RPBE at r2SCAN's lattice predicts that antisite phosphorus on the indium sublattice complexed with substitutional beryllium on the indium site in zinc-blende indium(III) phosphide (F-43m) (charge +1, Cs symmetry, local vibrational mode: the 3rd highest of 14 found about its light atoms) (remark: further local modes may be missing; the cell may be too small) has a harmonic wavenumber (64-site cell, one k-point) of 385 cm-1.
rev-vdW-DF2 predicts that the band of the bend of CH bonded to two C and Hf (mixed with the C-C stretch of CH bonded to two C and Hf; the 3rd highest in wavenumber of 6 such; 2 modes per cell) at the reacting site after the step O-H* + (O)2Hf(C5H5)(NMe2)* → (O)3Hf(C5H5)* + HNMe2 (earlier: HfCp(NMe2)3 binds at O-H and loses NMe2 as HNMe2, then the grafted group loses NMe2 as HNMe2 to another O-H) on a-SiO2 with 4.1 surface OH sites per nm² (cell covering 1.5 square nanometres) (remark: such values missed their lab check in r2SCAN+rVV10; one small patch, and a learned potential made the glass; the product may have lower forms) has a harmonic wavenumber (intensity-weighted mean) of 1054 cm-1.
GGA-PBEsol predicts that the band of the Si-H stretch of SiH bonded to three Si (2 modes per cell) at the reacting site after the step Si-H* + CoCp2 → Si-C5H5* + CoH(C5H5) on (2×1)-reconstructed Si(100) surface with each dimer atom capped by a single H (cell covering 1.2 square nanometres) (remark: the product may have lower forms) has a harmonic wavenumber (intensity-weighted mean) of 2112 cm-1.
r2SCAN+rVV10 predicts that a loss peak (mostly the O-H stretch of weakly hydrogen-bonded OH bonded to two Al; the lower in wavenumber of 2 such) in the infrared difference spectrum (after less before, reacting groups only, field normal to the surface, 20 cm-1 line width) of the step O-H* + O-SiMe2(NMe2)* → (O)2SiMe2* + HNMe2 (earlier: SiMe2(NMe2)2 binds at O-H and loses NMe2 as HNMe2) on hydroxylated α-Al2O3(0001), with 15.3 bridging OH per nm² (1.4 nm² cell) (remark: such values missed their lab check in r2SCAN+rVV10; the product may have lower forms) has a harmonic wavenumber of 3855 cm-1.
rev-vdW-DF2 predicts that the band of the O-H stretch of weakly hydrogen-bonded OH bonded to Ge (one mode per cell) at the reacting site after the step O-H* + HfCl4 → O-HfCl3* + HCl on Ge(100)-(2×1):H,OH (one of each per dimer, OH at the same end of every dimer in a row) (cell covering 1.3 square nanometres) (remark: the product may have lower forms) has a harmonic wavenumber of 3514 cm-1.
GGA-PBEsol predicts that the band of the O-H stretch of OH bonded to Ga and In (one mode per cell) at the reacting site before the step O-H* + Si2Cl6 → O-Si(SiCl3)Cl2* + HCl (SiCl3 = trichlorosilyl) on a-InGaZnO4 with 6.9 surface OH sites per nm² (cell covering 1.2 square nanometres) (remark: such values missed their lab check in r2SCAN+rVV10; one small patch, and a learned potential made the glass) has a harmonic wavenumber of 3670 cm-1.
r2SCAN meta-GGA gives N on Se's site next to a vacancy of Se in zinc-blende ZnSe (F-43m) (charge -1, Cs symmetry, local vibrational mode: the highest of 4, mainly a stretch of Zn-N) (remark: the structure may be metastable in r2SCAN) a harmonic wavenumber of 595 cm-1, a harmonic wavenumber (64-site cell, one k-point) of 596 cm-1 and a harmonic wavenumber (¹⁵N in place of ¹⁴N at the defect's N) of 576 cm-1.
rev-vdW-DF2 gives the band of the antisymmetric C-H stretch of CH3 bonded to three Ru (4 modes per cell) at the reacting site before the step AlMe2* → AlMe* + Me* (earlier: AlMe3 monomer dissociates at its bond to Me) on bare Ru(0001) surface (cell covering 1.0 square nanometres) (remark: such values missed their lab check in r2SCAN+rVV10; one Me had left the Al atom beforehand, which the equation doesn't show; other bonds also changed, which the equation doesn't show) a harmonic wavenumber (intensity-weighted mean) of 2751 cm-1.
r2SCAN+rVV10 gives a gain peak (mostly the rock of CH3 bonded to N; the lower in wavenumber of 2 such) in the infrared difference spectrum (after less before, reacting groups only, field normal to the surface, 20 cm-1 line width) of the step SiMe3(NMe2) → SiMe3* + NMe2* on clean hexagonal La2O3(0001) (cell covering 1.2 square nanometres) (remark: such values missed their lab check in r2SCAN+rVV10; the product may have lower forms) a harmonic wavenumber of 1135 cm-1.
r2SCAN+rVV10 predicts that the band of the bend of CH bonded to two C and Ir (mixed with the C-C stretch of CH bonded to two C and Ir; the highest in wavenumber of 5 such; 2 modes per cell) at the reacting site after the step RuCp2 → Ru(C5H5)* + C5H5* on bare Ir(111) (1.0 nm² cell) (remark: such values missed their lab check in r2SCAN+rVV10; the product may have lower forms) has a harmonic wavenumber (intensity-weighted mean) of 1370 cm-1 and a harmonic wavenumber with D in place of H of 1241 cm-1.
RPBE at r2SCAN's lattice predicts that P on O's site in wurtzite ZnO (P63mc) (charge 0, Cs symmetry, local vibrational mode: the highest of 3, in a phonon gap) (remark: its lab check passed, but had no case like this; may depend on the cell's size and k-points) has a harmonic wavenumber of 355 cm-1.
rev-vdW-DF2 predicts that the band of the symmetric W-O stretch of O bonded to three W (one mode per cell) at the reacting site after the step MoO2Cl2 → MoOCl2* + O* on bare W(110) (1.1 nm² cell) (remark: such values missed their lab check in r2SCAN+rVV10; the product may have lower forms) has a harmonic wavenumber of 548 cm-1.
r2SCAN meta-GGA gives the nitrogen interstitial complexed with substitutional phosphorus on the silicon site in 4H-silicon carbide (4H polytype, charge +1, C1 symmetry, local vibrational mode: the 4th highest of 4, in a phonon gap) (remark: its lab check passed, but had no case like this) a harmonic wavenumber of 673 cm-1 and a harmonic wavenumber (¹⁵N in place of ¹⁴N at the defect's N) of 670 cm-1.
r2SCAN meta-GGA predicts that C on Al's site in wurtzite AlN (P63mc) (charge 0, Cs symmetry, local vibrational mode: the 3rd highest of 3, mostly of atoms other than the defect's C, in a phonon gap) (remark: its lab check passed, but had no case like this) has a harmonic wavenumber of 600 cm-1.
rev-vdW-DF2 predicts that the band of the Hf-N stretch of NH bonded to three Hf (mixed with the bend of NH bonded to three Hf; the higher in wavenumber of 2 such; one mode per cell) at the reacting site after the step N-H* + HfCl4 → N-HfCl3* + HCl on aminated monoclinic HfO2(001) with 3.8 bridging NH2 and 3.8 bridging OH per nm² (cell covering 1.1 square nanometres) (remark: such values missed their lab check in r2SCAN+rVV10; the product may have lower forms) has a harmonic wavenumber of 641 cm-1.
rev-vdW-DF2 predicts that the band of the antisymmetric Ga-N stretch of NH bonded to three Ga (11 modes per cell) on GaN(10-10), with one F on each top Ga and one H on each top N (cell covering 1.0 square nanometres) (remark: less sure, as it couples to atoms that were held) has a harmonic wavenumber (intensity-weighted mean) of 580 cm-1.
rev-vdW-DF2 gives the band of the rock of CH3 bonded to N (the 4th highest in wavenumber of 4 such; 5 modes per cell) at the reacting site after the step N-H* + Hf(NMe2)4 → N-Hf(NMe2)3* + HNMe2 on amorphous Si3N4 with 4.3 NH2/nm² and 4.3 NH/nm² (cell covering 1.2 square nanometres) (remark: such values missed their lab check in r2SCAN+rVV10; one small patch, and a learned potential made the glass; the product may have lower forms) a harmonic wavenumber (intensity-weighted mean) of 1057 cm-1.
HSE06 at r2SCAN's lattice predicts that substitutional oxygen on the arsenic site complexed with substitutional beryllium on the aluminum site in cubic aluminum arsenide (charge 0, C3v symmetry, local vibrational mode: the 3rd highest of 7) (remark: may lie within the host's longitudinal optical band) has a harmonic wavenumber (64-site cell, one k-point) of 417 cm-1.
rev-vdW-DF2 gives the band of the bend of OH bonded to Hf and two Zr (the lower in wavenumber of 2 such; one mode per cell) at the reacting site before the step O-H* + O-HfCl3* → (O)2HfCl2* + HCl (earlier: HfCl4 binds at O-H and loses Cl as HCl) on hydroxylated (-111) face of monoclinic-phase ZrO2 with bridge-bonded OH at an areal density of 4.5 nm⁻² (cell covering 1.3 square nanometres) (remark: such values missed their lab check in r2SCAN+rVV10) a harmonic wavenumber of 638 cm-1.
r2SCAN meta-GGA predicts that substitutional carbon on the arsenic site complexed with substitutional carbon on the arsenic site in CuAu-type GaInAs2 (In and Ga in alternate (001) planes (the real alloy is mostly random), charge +2, C1 symmetry, local vibrational mode: the highest of 4 found about its light atoms, mainly a stretch of C-C) has a harmonic wavenumber of 1894 cm-1, a harmonic wavenumber (64-site cell, one k-point) of 1899 cm-1 and a harmonic wavenumber (¹³C in place of ¹²C at both of the defect's C) of 1820 cm-1.
r2SCAN+rVV10 gives the band of the rock of CH3 bonded to Mo and Si (the 2nd highest in wavenumber of 3 such; 2 modes per cell) at the reacting site after the step SiHMe3 → SiMe3* + H* on bare Mo(110) surface (cell covering 1.1 square nanometres) (remark: such values missed their lab check in r2SCAN+rVV10; the product may have lower forms) a harmonic wavenumber (intensity-weighted mean) of 755 cm-1 and a harmonic wavenumber with D in place of H of 597 cm-1.
RPBE gives substitutional selenium on the sulfur site complexed with substitutional carbon on the sulfur site in 2H-molybdenum(IV) sulfide (2H polytype, at the measured lattice, charge 0, C3v symmetry, local vibrational mode: the highest of 3, 2-fold degenerate) a harmonic wavenumber of 620 cm-1.
rev-vdW-DF2 predicts that the band of the antisymmetric deformation of GeH3 bonded to Si (4 modes per cell) at the reacting site after the step Ge2H6(g) → GeH3* + GeH3* (at the two atoms of one dimer (bare Si and bare Si)) on (2×1)-reconstructed Si0.5Ge0.5(001) surface terminated with hydrogen except at the reaction site (cell covering 2.5 square nanometres) (remark: the product may have lower forms) has a harmonic wavenumber (intensity-weighted mean) of 847 cm-1.
HSE06 at r2SCAN's lattice predicts that the hydrogen interstitial complexed with a cadmium-site vacancy in zinc-blende cadmium telluride (charge -1, C3v symmetry, local vibrational mode: the highest of 2, mainly a stretch of Te-H) has a harmonic wavenumber (64-site cell, one k-point) of 2083 cm-1.